We ran r²SCAN+rVV10 on a single Ru adatom on the Cu(111) surface whose outermost layer is one-quarter Ga (remark: the added element's arrangement is assumed) and found that its shortest interatomic distance to Cu at the top of the lowest hopping barrier is 2.37 Å, its height h at the TS of the most favorable hop, above the top atom of the clean surface is 1.68 Å, its Bader partial charge at the lowest-barrier hop's transition state is -0.04 e and its abs(m$_{s}$) of the adatom from Hirshfeld partitioning, saddle point of the lowest-barrier hop is 2.18 Bohr magnetons.